Simulation summary

NiMn₂N₂ (space group I4/mmm)
functional: DFT-r2SCAN
density: 6.72 g/cm³
energy above competing phases: -3 meV/atom
cohesive energy: 4.61 eV/atom
states at Fermi level: 0.32 per eV per atom